Computed values

OH-terminated α-cristobalite SiO2(101) bearing 4.9 single Si–OH groups per square nanometer, surface O atom (bonded to Si, and to Ga of the adsorbate; accepting an H bond from O; 0.4 Å below the adsorbate-free surface's top heavy atom) beside the adsorbed product of the step O-H* + GaEt3 → O-GaEt2* + C2H6, adsorbed at an areal density of 0.61/nm² by HSE06 ΔSCF on r2SCAN+rVV10 geometries (remark: its lab check passed, but had no case like this; the product may have lower forms) -> core-level O 1s binding energy (from the vacuum level of the adsorbate-free surface, calibrated to one measured line) 536.33 eV, core-level O 1s binding-energy shift (relative to the substrate's own line) -1.62 eV
bare, unpassivated (0001) surface of the α polymorph of Al2O3, surface O atom (bonded to 3 Al, and to Hf of the adsorbate; level with the adsorbate-free surface's top heavy atom; one of 3 alike) beside intact adsorbed Hf(NEtMe)4, adsorbed at an areal density of 0.73/nm² by PBEsol ΔSCF on r2SCAN+rVV10 geometries (remark: its lab check passed, but had no case like this) -> core-level O 1s binding energy (from the vacuum level of the adsorbate-free surface, calibrated to one measured line) 535.80 eV, core-level O 1s binding-energy shift (relative to the substrate's own line) 0.34 eV
aminated m-HfO2(001) surface with bridging NH2 and bridging OH coverages of 3.8 and 3.8 nm⁻², respectively, surface O atom (bonded to H and 2 Hf; donating an H bond to Br; 0.4 Å below the adsorbate-free surface's top heavy atom) beside reacted HBr (split into Br (on Hf) and H (on O)), adsorbed at an areal density of 0.95/nm² by HSE06 ΔSCF on r2SCAN+rVV10 geometries (remark: its lab check passed, but had no case like this; the surface is metastable, as it has a lower form; other products may be lower) -> core-level O 1s binding energy (from the vacuum level of the adsorbate-free surface, calibrated to one measured line) 536.12 eV, core-level O 1s binding-energy shift (relative to the substrate's own line) 1.42 eV